Calculated properties

At the HSE06 on r2SCAN geometries level, an In atom (neighbours O at 2.04, 2.05, 2.12, 2.22 and 2.30 Å; nearest metal Ga at 2.89 Å; 3.99 Å from the defect) at an O vacancy holding one H (charge 0; as H on metal; the missing O was bonded to 2 In and 1 Ga; nearest metals Ga at 1.8 Å, In at 2.0 Å, In at 3.0 Å, Zn at 3.1 Å and In at 3.8 Å) in a-InGaZnO4 (low density, 4.75 g/cc) (remark: not checked against measurements; a learned potential made the glass; this method's Ga and In couplings were 30 to 70% too small in two measured radicals; the isotropic part lacks core polarization; this form is never the stable one in HSE06) shows a ¹¹⁵In isotropic hyperfine coupling constant of -16.2 MHz, a ¹¹⁵In hyperfine interaction along the principal axis of weakest coupling of -14.6 MHz, a ¹¹⁵In HFCC (intermediate-magnitude principal component) of -16.7 MHz and a principal hyperfine parameter A_ii of ¹¹⁵In (largest in magnitude) of -17.4 MHz.